DFT results

## WAs$_{2}$ [C2/m]
PBEsol results
DOS within ~0.2 eV of E$_{F}$: 0.391 states/eV per atom
G$_{Hill}$: 95.15 GPa
E$_{VRH}$: 239.4 GPa
Poisson's ratio from the Hill-averaged bulk and shear moduli: 0.258
aggregate compressional wave velocity V$_{P}$: 5.140 km s⁻¹
transverse elastic wave velocity in the polycrystal: 2.936 km s⁻¹

## BiNiMg [F$\bar{4}$3m], on the lattice of MgNiSb
PBEsol results
DOS within ~0.2 eV of E$_{F}$: 0.438 states/eV per atom
average electron speed at the Fermi level: 7.441 10⁵ m/s
maximum spin magnetic moment on a single atom: 0.000 Bohr magnetons

## ζ′-SnAu$_{5}$, +2.4% uniaxial strain along [0001], other dimensions held
PBEsol results
DOS within ~0.2 eV of E$_{F}$: 0.251 states/eV per atom
unscreened plasma energy averaged over polarisation directions: 5.952 eV
intraband plasma energy for polarisation parallel to the basal plane: 6.394 eV
c-axis Drude plasma frequency: 4.950 eV
orientation-averaged ρλ product: 13.73 10⁻¹⁶ Ω m²
(ρλ)_ab: 11.78 10⁻¹⁶ Ω m²

## rock-salt ScAs [Fm$\bar{3}$m], at 4 GPa
PBE results
DOS within ~0.2 eV of E$_{F}$: 0.136 states/eV per atom
unscreened plasma energy averaged over polarisation directions: 3.088 eV
orientation-averaged ρλ product: 38.21 10⁻¹⁶ Ω m²

## Al$_{2}$RhTa [P4/mmm]
PW91 results
DOS within ~0.2 eV of E$_{F}$: 0.535 states/eV per atom
average electron speed at the Fermi level: 4.884 10⁵ m/s
unscreened plasma energy averaged over polarisation directions: 5.134 eV
intraband plasma energy for polarisation parallel to the basal plane: 5.604 eV
c-axis Drude plasma frequency: 4.032 eV
orientation-averaged ρλ product: 11.27 10⁻¹⁶ Ω m²

## β-SrSi$_{2}$ [I4$_{1}$/amd]
r2SCAN results
DOS within ~0.2 eV of E$_{F}$: 0.272 states/eV per atom
unscreened plasma energy averaged over polarisation directions: 3.566 eV
intraband plasma energy for polarisation parallel to the basal plane: 3.894 eV
c-axis Drude plasma frequency: 2.797 eV
orientation-averaged ρλ product: 25.61 10⁻¹⁶ Ω m²
(ρλ)_ab: 21.98 10⁻¹⁶ Ω m²

## 1T-PdTe$_{2}$, at 3 GPa
WC+SOC results
DOS within ~0.2 eV of E$_{F}$: 0.484 states/eV per atom
average electron speed at the Fermi level: 6.742 10⁵ m/s

## LiTi$_{2}$ [P6$_{3}$/mmc]
r2SCAN results
remark: doubtful: it relaxed to a cell whose proportions differ from the given one's by over 8%
DOS within ~0.2 eV of E$_{F}$: 0.680 states/eV per atom
spin polarization near the Fermi level: -11.45 %
maximum spin magnetic moment on a single atom: 1.075 Bohr magnetons